Computed values

crystal	system	functional	remark	result
underdense amorphous InGaZnO4 of density 4.75 g/cm³	In atom (neighbours O at 2.12, 2.13, 2.18 and 2.32 Å; nearest metal Ga at 2.97 Å; 1.69 Å from the defect) with the most spin in its sphere at an O vacancy holding one H (charge 0; as H on metal; the missing O was bonded to 1 In, 1 Ga and 1 Zn; nearest metals In at 1.7 Å, Zn at 2.2 Å, Zn at 3.2 Å, In at 3.4 Å and Ga at 3.4 Å)	HSE06 on r²SCAN geometries	a learned potential made the glass; this form is never the stable one in HSE06	atomic s spin population ρ_s in the PAW sphere 0.204 electrons; p contribution to the atom's net spin in its projector augmented-wave (PAW) sphere 0.096 electrons; local d spin magnetization in the PAW sphere 0.002 electrons
amorphous indium gallium zinc oxide (In:Ga:Zn = 5:1:6 in atomic ratio) with interstitial chlorine	site that at charge -1 holds Cl as chloride bridging three Zn cations at 2.33, 2.47 and 2.65 Å, Fermi energy at the conduction band bottom, half of one Cl2 molecule as reference	r2SCAN	a learned potential made the glass; not checked against measurements; one site in one model	charged-state formation energy (q = -1) -0.40 eV
(0001) surface of β-Si3N4 bearing 6.0 NH2 and 6.0 NH per square nanometer	band of the antisymmetric Si-N stretch of NH bonded to two Si (one mode per cell) at the reacting site before the step N-H* + MoCl5 → N-MoCl4* + HCl, in-plane cell area of 1.5 nm²	rev-vdW-DF2	such values missed their lab check in r2SCAN+rVV10; less sure, as it couples to atoms that were held	harmonic frequency 926 1/cm
model native oxide of Cu: Cu2O(100), bridging OH coverage 5.6 per nm²	reaction Mo(MeCp)(CO)2(NO) → Mo(CO)2(NO)* + MeCp* (Mo(MeCp)(CO)2(NO) = dicarbonyl(methylcyclopentadienyl)(nitrosyl)molybdenum), A = 1.43 nm² per cell	rev-vdW-DF2//r²SCAN+rVV10	not checked against measurements	reaction energy to the adsorbed products relative to the separated reactants (annealed surface) 0.97 eV
cyclo[CCH2CH2CHCHCH2CH2CH] adsorbed on Rh(211)	-	rev-vdW-DF2	this method missed its lab check	formation energy referenced to gas-phase CH4 and H2 5.80 eV
amorphous In-Ga oxide (In:Ga = 1:1)	In atom (bonded to 5 O; to 6 O without the defect; 2.39 Å from the defect) at an O vacancy (charge +2; the missing O was bonded to 2 In and 1 Ga; nearest metals In at 2.2 Å, In at 2.4 Å, Ga at 2.8 Å, Ga at 3.1 Å and Ga at 3.4 Å)	r2SCAN	such values missed their lab check, which had only other elements; a learned potential made the glass; includes a lasting rearrangement of the glass	QCC C_Q for In-115 -430 MHz; electric-field-gradient (EFG) asymmetry η 0.63
reaction intermediate for Ti–O bond cleavage by Cl⁻ in Ti(OH)3-OTi(OH)3 (TiO2 cluster model) in aqueous solution	3 further explicit waters, etchant at 1 mol/L, a path on which the metal first binds the new group; at this point: with the bond whole and a new group other than water on the metal	ωB97M-V/SMD//B3LYP-D4	-	Ti(central)–O(leaving) Wiberg index 0.45; charge of the central Ti in Knizia's intrinsic atomic orbital scheme 1.35 e; leaving O atom charge (IAO) -0.80 e; Wiberg bond index (WBI) for the new Ti-Cl bond 0.60
bare NiSi(010), in the setting Pnma, whose b is the shortest axis	surface Si atom (bonded to 2 Ni and Si, and to 2 O of the adsorbate; 0.3 Å above the adsorbate-free surface's top heavy atom) beside reacted O3 (split into O (on Si) and 2 × O (on Ni and Si)), coverage 0.89 per nm²	PBEsol ΔSCF on r²SCAN+rVV10 geometries	its lab check passed, but had no case like this; the thin slab distorts; the surface is metastable, as it has a lower form; other products may be lower	Si 2p3/2 core-electron binding energy (CEBE) from E_F on a scale anchored to one measured line 100.74 eV; Si 2p3/2 core-level shift with respect to the substrate line 0.98 eV
Y(OH)3 → Y(OH)2 + OH (gas phase)	-	r²SCAN-D4//ωB97X-D3(BJ)	not checked against measurements	bond strength (BDE, 0 K) 5.15 eV
N at a Σ = 19 (116)[1-10] symmetric tilt GB in body-centred cubic Mo	one solute per 0.61 nm² of boundary area	r2SCAN	only its sign was checked against measurements	Rice-Wang embrittlement energy per solute atom, signed negative for embrittlers and positive for cohesion enhancers, solute at its lowest-energy site on either fracture surface -0.99 eV; change in work of separation per unit area (solute at its most stable site on either fracture surface) -0.26 J/m^2
buckled-dimer p(2×2) phase of the pristine Si(100) surface	etch step F2(g) → 2 F (each on 1 Si) (F2 breaking its F-F bond), simulation cell of 1.18 nm²	HSE06-D3(BJ)//r²SCAN+rVV10	its k-points omit Γ, so the gap may be too wide	computed electronic gap of the starting thin slab model, counting surface states 0.80 eV; E_HOMO − E_vac of the slab before reaction -5.51 eV; slab LUMO energy vs. vacuum before the reaction step -4.71 eV; computed thin-slab energy gap with the products still on the surface, taking surface states into account 0.93 eV
4H-silicon carbide	S on the C site (SC), C(h) site, total magnetization 0 μ_B (q = +2) and 1 μ_B (q = +1)	HISS	such values missed their lab check	lattice relaxation energy in charge state +2, starting from the relaxed structure of charge state +1 0.79 eV; dimensionless Huang–Rhys coupling constant S for the defect relaxing in charge state +2 from its charge +1 geometry 13; effective phonon energy ħΩ in charge state +2, along the +2/+1 configuration coordinate 57 meV; effective phonon energy ħΩ in charge state +1, along the +2/+1 configuration coordinate 46 meV; emission linewidth at 0 K for hole capture by the +1 charge state 0.54 eV
perovskite phase of BaCeO3	equilibrium Pnma lattice, pseudocubic axes a, b, c from shortest to longest	r²SCAN+rVV10	-	unit-cell dimension a 4.386 angstrom; lattice parameter b 4.402 angstrom; lattice parameter c 4.402 angstrom; cell volume divided by the number of formula units 85.01 Å³
bare Cu(111)	reaction Mo(MeCp)(CO)2(NO) → C8H6MoNO3* + H* (by C-H scission; Mo(MeCp)(CO)2(NO) = dicarbonyl(methylcyclopentadienyl)(nitrosyl)molybdenum), 0.88 nm² cell, gas at 10 Pa	transition-state theory on optB88-vdW//r²SCAN+rVV10	r2SCAN+rVV10 missed its lab check on sticking probabilities; a lower path may exist; with estimated vibrations	log10 of the rate constant from the adsorbed state in s⁻¹ at 250 °C -2.1
amorphous InGaO_x (In/Ga = 2/1)	Ga atom (bonded to 4 O; to 5 O without the defect; 2.51 Å from the defect) at an O vacancy holding one H (charge -1; as H on metal; the missing O was bonded to 3 In and 1 Ga; nearest metals In at 1.7 Å, Ga at 2.2 Å, In at 2.2 Å, Ga at 2.5 Å and Ga at 3.5 Å)	r2SCAN	not checked against measurements; a learned potential made the glass; metals trap two of the electrons, and in HSE06 such forms are almost never as stable as charge +1; without the cell's charged background, about 0.2 eV higher per unit of positive charge; with the core hole its sign may differ	initial-state ΔBE(Ga 1s) vs. the Ga mean in the defect-free film 0.37 eV; initial-state gallium 1s core-electron binding energy minus that of the same atom without the defect 0.58 eV
the gas-phase oxidative addition Co(CO)2(NO) + HCl → CoHCl(CO)2(NO)	-	PW6B95-D3(BJ)//ωB97X-D3(BJ)	the same calculation in ωB97M-V missed its lab check on activation energies; spin-contaminated	enthalpy of the singlet transition state relative to the separated reactants at 298 K 22.2 kJ/mol